We ran ωB97X-D3(BJ) on the transition state for gas-phase ligand exchange between MoF6 and GeH4 to give MoHF5 and GeH3F (via the spin-singlet route) and found that its distance between the Ge and F atoms of the bond being made is 2.09 Å and its Mayer bond order of the developing germanium–fluorine bond is 0.30.

We ran B3LYP-D4/C-PCM on the intermediate in the aqueous cleavage of the Ge-F bond of Ge(OH)3-F by HF2⁻ (3 further explicit waters, etchant at 1 mol/L, associative path; at this point: adduct) and found that its length of the Ge–F bond to the leaving group is 1.850 Å.